r2SCAN meta-GGA predicts that Au₂TbSi₂ (I4/mmm) has an incompressibility of 128 GPa.
r2SCAN meta-GGA predicts that KAsClF3 (P-1) has an incompressibility of 18 GPa.